First-principles data

Task: estimate the optB88-vdW//rev-vdW-DF2 result for the elementary step AlH3Br* → AlH2Br* + H* at the Al/Sc-terminated (111) surface of Al3Sc (remark: this method puts whole depositions too far uphill).
Answer: reaction energy (each species adsorbed separately) -0.41 eV

Task: estimate the LAK ΔSCF on r2SCAN geometries result for an O atom (of a hydroxyl; neighbours Ga at 1.85 Å (which has 4 O), In at 2.15 Å (3 O); H at 0.998 Å; 1.0 Å from the defect) at interstitial H (charge -1; as a hydroxyl; nearest metals Ga at 2.5 Å, Zn at 2.5 Å, In at 2.7 Å, Zn at 3.0 Å and In at 3.1 Å) in InGaZnO4 in a low-density amorphous state at 5.24 g/cm³ (remark: a learned potential made the glass; it may ionize in a larger cell; metals trap two of the electrons, and in HSE06 such forms are almost never as stable as charge +1; includes a lasting rearrangement of the glass; without the cell's charged background, about 0.2 eV higher per unit of positive charge).
Answer: core-level O 1s binding-energy shift (relative to its element's mean in the defect-free film) 0.87 eV

Task: estimate the r2SCAN+rVV10 result for WCl5 adsorbed on SiOCH, modeled as methylated amorphous SiO2 with 2.8 Si-CH3 and 1.4 OH per nm² (1.45 nm² cell) (remark: not checked against measurements; one patch of a glass that a learned potential made; the slab may have a lower form).
Answer: molecular adsorption energy (negative if bound) -0.92 eV

Q: What does HSE06 on r2SCAN+rVV10 geometries give for wurtzite ZnO co-doped with Li (16.7% of cation sites) and B (16.7% of cation sites) (stress-free, one quasi-random Zn32Li8B8O48 cell, lowest unconstrained path found for polarization reversal in 48 formula units) (remark: not checked against measurements)?
A: The switching barrier is 59.7 meV per formula unit.